formation of the BH⁺/F⁻ ion pair in electron collisions with free BHF molecules | PBE0-D3(BJ)//ωB97X-D3(BJ) (remark: not checked against measurements) | thermochemical reaction threshold ΔE(0 K): 12.87 eV
gas-phase DEA channel Ti(NH2) + e⁻ → Ti⁻ + NH2 | PBE0-D3(BJ)//ωB97X-D3(BJ) (remark: not checked against measurements) | thermochemical reaction threshold ΔE(0 K): 3.25 eV